* aminated m-HfO2(001) carrying 3.8 μ2-NH2 and 3.8 μ2-OH per nm², band of the scissor of NH2 bonded to two Hf (3 modes per cell) at the reacting site before the step N-H* + HfCl4 → N-HfCl3* + HCl, 1.1 nm² cell: PBEsol (remark: such values missed their lab check in r2SCAN+rVV10) intensity-weighted average harmonic wavenumber 1488 cm^-1